Computed values

CH2OH adsorbed on Al-terminated RuAl(100)
functional: RPBE//rev-vdW-DF2
remark: the same calculation in rev-vdW-DF2 missed its lab check
formation energy (against CH4(g), H2O(g) and H2(g)): 1.12 eV

TiN/o-Hf<sub>0.5</sub>Zr<sub>0.5</sub>O<sub>2</sub>/TiN stack in short circuit ((001)-oriented Pca2_1 film, Ti-terminated (111) electrodes), 8 cation planes thick, ordered alloy, rock-salt TiN strained to fit the film, abrupt single-domain model, polarization counted from cubic fluorite, with 1/6 O removed for each outermost cation at its top interface, polarized toward the top interface
functional: r²SCAN+rVV10
remark: not checked against measurements; the reference film became distorted at an interface; includes any change in the interface's reconstruction
energy change from the stoichiometric interface (relative to O2 at 0 K, uncorrected): 6.57 eV per O removed

isolated HfO<sub>2</sub>(111) slab of 5 cation planes built from the cubic P-43m phase, double-sided H<sub>2</sub>O adsorption, 4 per side per 44 Å² cell
functional: r²SCAN+rVV10
remark: not checked against measurements; the film left that phase as it relaxed, and what it became depends on the search
excess stress per face along the cell's 7.16 Å edge (positive if tensile): -4.72 N/m
excess stress per face perpendicular to the cell's 7.16 Å edge (positive if tensile): 4.88 N/m
magnitude of the shear excess stress per face along the cell's 7.16 Å edge: 3.62 N/m

H in-diffusion at Al/Sc-terminated Al<sub>3</sub>Sc(111), 1.1 × 10¹⁴ H atoms/cm², from the preferred subsurface site in the top 2.15 Å to the preferred site 2.15–4.3 Å deep, tunneling not included
functional: BEEF-vdW + harmonic transition-state theory on rescaled rev-vdW-DF2 geometries and vibrations
remark: not checked against measurements
log10 of the rate constant in s⁻¹ (200 °C): 9.2
log10 of the rate constant in s⁻¹ (300 °C): 9.9
log10 of the rate constant in s⁻¹ (400 °C): 10.3